Simulation summary

formula & symmetry & theory & density of electronic states g(E) within roughly 0.2 eV on either side of the Fermi level [states/eV per atom] \\
\hline
Ru2PtAl3 & P4/mmm & rSCAN & 0.403 \\